Calculated properties

PBEsol run on rocksalt germanium carbide(001) slab, slab thickness = 4.3 Å (remark: doubtful) finished: electronic DOS in a window of about ±0.2 eV centered on the Fermi energy = 0.548 states/eV per atom
r2SCAN+rVV10 run on tetragonal Li2MgBi (space group P4/mmm), In replacing Bi (InBi), 1 out of 8 (remark: doubtful) finished: electronic DOS in a window of about ±0.4 eV centered on the Fermi energy = 0.276 states/eV per atom
MACE-MPA-0 (machine-learned potential) run on rhombohedral Ga3AlO6 (space group R3) finished: shear modulus (VRH average) = 100.4 GPa, E_VRH = 259.9 GPa, elastic stiffness coefficient c11 = 381.3 GPa, elastic stiffness coefficient c12 = 166.1 GPa, elastic stiffness coefficient c13 = 119.6 GPa, elastic stiffness coefficient c33 = 334.9 GPa
PBE run on AuSn, (10-10) film, about 8 Å thick finished: electronic DOS in a window of about ±0.2 eV centered on the Fermi energy = 0.491 states/eV per atom
r2SCAN+SOC run on hexagonal WMoN2 (space group P63/mmc), Cl replacing N (ClN), 1 out of 16 finished: electronic DOS in a window of about ±0.4 eV centered on the Fermi energy = 0.439 states/eV per atom
PBE run on hexagonal TaNbN2(11-20) slab (space group P-6m2), slab thickness = 4.4 Å (remark: doubtful: it includes the strain energy of another functional's geometry) finished: surface energy per unit area = 3.19 J/m²
PBEsol run on cubic Pt4AlGa7 (space group P-43m), Si replacing Ga (SiGa) (site 2 of 3), 1 out of 28 (remark: doubtful) finished: substitution energy = 0.00 eV
PBE+D4 run on orthorhombic Ga4AlP5(100) slab (space group Imm2), slab thickness = 3.9 Å finished: electron affinity = 3.82 eV
r²SCAN run on orthorhombic NbWMo2 (space group Cmm2), neutral W vacancy (VW), supercell of 36 atoms finished: electronic DOS in a window of about ±0.4 eV centered on the Fermi energy = 0.605 states/eV per atom
PBE run on Si3C2Sn (space group P3m1), (11-20) surface, 3.5 Å film finished: mean distance to the closest neighbouring atom = 1.917 Å, slab thickness d between the centres of the outermost atoms = 2.955 Å, minimum interatomic distance = 1.351 Å
HSE06@PBE run on w-BN (space group P63mc), (11-20) surface, 5.1 Å film finished: VBM depth below vacuum = 7.47 eV
PBE run on monoclinic WMoSi4 (space group P2), Nb replacing W (NbW) (site 2 of 2), 1 out of 6 finished: calculated occupied-unoccupied gap = 0.000 eV
r2SCAN+rVV10 run on vacancy-ordered double perovskite Cs2SnCl6 (space group Fm-3m), (111) surface, 17.9 Å film (remark: doubtful: it includes the strain energy of another functional's geometry) finished: surface energy per unit area = 0.16 J/m²
PBEsol run on trigonal CdZnS2(11-20) slab (space group P3m1), slab thickness = 7.9 Å finished: mean distance to the closest neighbouring atom = 2.329 Å, slab thickness d between the centres of the outermost atoms = 6.557 Å, minimum interatomic distance = 2.243 Å
PBEsol run on rhombohedral Fe2O3 (iron(III) oxide) (space group R-3c), (0001)-oriented surface, slab thickness = 8.8 Å finished: mean distance to the closest neighbouring atom = 1.839 Å, slab thickness d between the centres of the outermost atoms = 7.521 Å, minimum interatomic distance = 1.804 Å
PBE run on tetragonal SrCo2As2(101) slab (space group I4/mmm), slab thickness = 3.8 Å finished: maximum atom-resolved spin moment = 0.902 Bohr magnetons